DFT results

Within r²SCAN, Ga2ZnSeSTe2 (P1) (biaxially strained by -3% in the (100) plane, cell otherwise fixed) is found to have a static dielectric constant of 10.7. Within PBEsol, Ca2MoSeO8 (I-4) is found to have a static dielectric constant of 10.9. FrCsAgInCl6 (F-43m) was studied in r2SCAN+D3(BJ), where its static dielectric constant equals 8.0. ZrSnICl5 (P1) was studied in PBEsol, where its static dielectric constant equals 28.3. Within PBEsol, ZnSr2O2Br2 (C2/m) (under biaxial strain of +1% in the (100) plane) is found to have a static dielectric constant of 12.3. Within PBEsol, Li3TeH (Pm-3m) is found to have a static dielectric constant of 16.3. Rb2LiYF6 (Fm-3m) was studied in N12, where its static dielectric constant equals 9.8. Al2Ga3InP6 (Pmm2) was studied in PBEsol (remark: doubtful), where its static dielectric constant equals 12.2. Within r²SCAN, Mg6TeS5 (Cm) is found to have a static dielectric constant of 6.6. Within PBEsol, GaAgCs2F6 (Fm-3m) is found to have a static dielectric constant of 8.7. 27R-SiC was studied in PBEsol, where its static dielectric constant equals 10.6. As measured, SiC (alpha, wurtzite, P63mc) has a static permittivity of 10.2 (300 K). Within r2SCAN+D3(BJ), AgNaF2 (P2_1/m) (uniaxially strained by +1% along [100]) is found to have a static dielectric constant of 8.4. AlKTe2 (C2) was studied in r²SCAN, where its static dielectric constant equals 7.1. SnPb2Cd2S5 (R3m) was studied in PBEsol (remark: doubtful), where its static dielectric constant equals 84.4. Within PBEsol, AgYSeS (Cm) is found to have a static dielectric constant of 14.8. Within r²SCAN, MgCdZn4Se4STe (P1) is found to have a static dielectric constant of 9.1.